DFT results

Nb3CoAl3Si2 [P-62m, hexagonal]; GGA-PBEsol; volume: 14.5 Å³/atom
hcp Al [P63/mmc], +1.6% uniaxial strain along [0001]; GGA-PBEsol (remark: doubtful); energy relative to the unstrained cell: 1.762 meV/atom